Calculated properties

| Compound | Symmetry | Case | Method | Remark | Result |
|---|---|---|---|---|---|
| transition state of the gas-phase ligand exchange BCl3 + Si(CH3)3(N(CH3)2) → BCl2N(CH3)2 + SiCl(CH3)3 | - | singlet path | ωB97X-D3(BJ) | - | imaginary frequency magnitude 158 1/cm; Hirshfeld fragment charge (first reactant) -0.15 e |
| Si–Sb bond breaking in the Sb-doped Si model cluster SiH2(OH)–SbH2 by NH2O⁻ in water | - | 3 further explicit waters, etchant at 1 mol/L, associative path | ωB97M-V/C-PCM//B3LYP-D4 | this method missed its lab check; the change with temperature is unreliable | log10(k_Eyring/s⁻¹) per bond at 80 °C with 1 mol/L etchant 7.0 |
| amorphous Ga2O3 | - | Ga atom (with a share of the trapped electrons; neighbours O at 1.89, 1.90 and 1.90 Å; nearest metal Ga at 2.45 Å; 1.54 Å from the defect) at an O vacancy holding one H (charge -1; as H on metal; the missing O was bonded to 3 Ga; nearest metals Ga at 1.5 Å, Ga at 1.7 Å, Ga at 2.0 Å, Ga at 3.1 Å and Ga at 3.3 Å) | r²SCAN | not checked against measurements; a learned potential made the glass; metals trap two of the electrons; without the cell's charged background, about 0.2 eV higher per unit of positive charge; with the core hole its sign may differ | Ga 1s binding energy shift without final-state effects, relative to the Ga average in the defect-free film -0.38 eV; initial-state Ga 1s core-level binding energy shift relative to the same atom in the defect-free structure -0.07 eV |
| amorphous In2O3 | - | O atom (bonded to 4 In; 2.02 Å from the defect) at interstitial H (charge +1; as a hydroxyl; nearest metals In at 2.4 Å, In at 2.4 Å, In at 2.5 Å, In at 2.7 Å and In at 3.5 Å) | r²SCAN | not checked against measurements; a learned potential made the glass; the structure isn't a minimum in HSE06; without the cell's charged background, about 0.2 eV higher per unit of positive charge; with the core hole its sign may differ | O 1s binding energy shift without final-state effects, relative to the O average in the defect-free film 0.13 eV; initial-state O 1s core-level binding energy shift relative to the same atom in the defect-free structure 0.22 eV |
| bare W(110) | - | surface W atom (bonded to 10 W, and to Ru of the adsorbate; level with the adsorbate-free surface's top heavy atom; one of 2 alike) beside intact adsorbed RuCp2, coverage 0.88 per nm² | r2SCAN on r2SCAN+rVV10 geometries | partly dissociated, with a bond stretched by over 18% | ground-state partial charge on W from Bader analysis 0.12 e; Bader atomic charge q(W) in the core-hole final state, hole charge counted -0.49 e; max–min spread in initial-state W 4f7/2 chemical shifts among like atoms 0.15 eV |
| gas-phase dissociative electron attachment e⁻ + TeMe(NiPr2) → TeMe + NiPr2⁻ | - | - | B2GP-PLYP-D3(BJ)//ωB97X-D3(BJ) | not checked against measurements | thermochemical onset at 0 K 0.98 eV |
| silicon carbodiimide nitride (Si2CN4) | Aea2 | substitutional zirconium on the carbon site | r²SCAN | the spin is unsure | N_unpaired (q = +2) 0.0; N_unpaired (q = +1) 1; N_unpaired (q = 0) 0.0 |
| a-In–Ga–Zn–O with cation ratio In:Ga:Zn = 2:1:3 | - | O atom (bonded to 3 In and 1 Ga; 3.82 Å from the defect) at interstitial H (charge -1; as H on metal; nearest metals In at 1.8 Å, Ga at 1.9 Å, Zn at 2.5 Å, Zn at 3.2 Å and In at 3.3 Å) | LAK on r2SCAN geometries | such values missed their lab check; a learned potential made the glass; usually not the lowest form at this charge; includes a lasting rearrangement of the glass | NQCC C_Q for ¹⁷O 2.55 MHz |
| molybdenum disilicide (MoSi2) | I4/mmm | interstitial phosphorus, another low site, P next to 4 Si and 3 Mo, host Si displaced off the lattice sites, 0.73 Å from the nearest ideal Si site | RPBE on rescaled r2SCAN geometries | not checked against measurements | ΔE without ZPE vs. the lowest-energy r2SCAN site (P next to 4 Si and 4 Mo) 0.06 eV |
| bare InP(110) surface | - | surface P atom (bonded to 3 In, and to Mo of the adsorbate; 0.3 Å below the adsorbate-free surface's top heavy atom) beside intact adsorbed MoO2Cl2, coverage 0.68 per nm² | PBEsol ΔSCF on r2SCAN+rVV10 geometries | its lab check passed, but had no case like this | P 2p3/2 BE (vs. E_vac of the adsorbate-free surface, one-point calibration to experiment) 133.89 eV; binding energy offset of the phosphorus 2p3/2 photoemission peak from the substrate's own peak 0.38 eV |
| alpha-germanium | - | interstitial chromium, charge +1, 5 unpaired electrons, no free-carrier scattering | r2SCAN + T-matrix and Boltzmann transport | this method missed its lab check on dopants that give free carriers; leaves out scattering by the defect's spin or reorientation | critical defect density n_c for a 10% loss of lattice thermal conductivity (LTC) at 300 K 1.1e+19 per cm³; critical defect density n_c for a 50% loss of lattice thermal conductivity (LTC) at 300 K 2.3e+20 per cm³ |
| a Si dangling bond (backed by two O and one Si) near the interface of SiO2 on Si(111) | - | 1.4 Å into the amorphous SiO2 from interface 1, total charge +1, reaction: Si-H + H in a bond of the channel → bare Si + H2 | HISS | one path at one site in one model; the reactants have a lower arrangement; the same calculation in HSE06 missed its lab check | E_TS − E_IS 1.47 eV; energy of the final state relative to the initial state 0.24 eV |
| monoclinic hafnia | - | substitutional yttrium on the hafnium site adjacent to substitutional fluorine on the oxygen site, charge -1, spin 1/2, on the O site with 3 Hf at a mean 2.08 Å, about C1 symmetry, nucleus: Hf with 7 O at 2.04 to 2.26 Å, 5.65 Å from the atom with the most spin | HSE | - | net spin within the atom's Voronoi cell 0.010 electrons; l = 0 projected spin population in the atom's PAW sphere 0.001 electrons; atomic d spin population ρ_d (PAW sphere) 0.009 electrons |
| outward diffusion of F at the Si-terminated IrSi(011) surface | - | axes b < a < c, 1.3 F atoms/nm², from its most stable site up to 2.15 Å deep to that on the surface | BEEF-vdW on rescaled rev-vdW-DF2 geometries | not checked against measurements; a host atom moved far off its site; the saddle leads to a state with a displaced host atom | overall barrier height excluding zero-point energy 1.42 eV |
| reaction Al(N(CH3)2)Cl2* → Al(N(CH3)2)Cl* + Cl* on Al/Cu-terminated η2-CuAl(001) (axes b < c < a) | - | - | rev-vdW-DF2 | this method missed its lab check | reaction barrier measured from the adsorbed reactant 0.41 eV; transition-state energy relative to the gas-phase reactant -2.24 eV |
| amorphous phase of InGaZnO4 (270 K/ps quench) | - | O atom (neighbours Ga at 1.95 Å (which has 5 O), Zn at 2.02 Å (5 O), Zn at 2.04 Å (4 O), In at 2.25 Å (5 O)), defect-free, quenched sample 5, 1 eV broadening, energy scale calibrated to ZnO's measured peak | LAK with a full core hole on r2SCAN geometries | such values missed their lab check; a learned potential made the glass | O K-edge onset energy (σ = 0.25 Mb) 531.79 eV; O K-edge XAS intensity-weighted average energy (IWAE, 528–548 eV) 538.69 eV; O K-edge XANES peak energy (peak 1 of 3) 533.6 eV; energy of the 2nd of 3 peaks in the O K-edge XANES 538.4 eV; O K-edge absorption peak energy (3rd of 3 peaks) 541.8 eV |